{"formula": "clean β-Si3N4(0001) slab", "case": "surface Si atom (bonded to 3 N, and to O of the adsorbate; 0.3 Å below the adsorbate-free surface's top heavy atom) beside reacted Mo(CO)6 (split into C5MoO5 (on N and Si) and CO (on N and Si)), coverage 0.67 × 10¹⁴ cm⁻²", "xc": "r2SCAN+rVV10", "remark": "the surface is metastable, as it has a lower form; other products may be lower", "minimum Si–N bond length [Å]": 1.64, "max. Si-N bond distance [Å]": 1.79, "surface–adsorbate Si–O bond length [Å]": 1.84}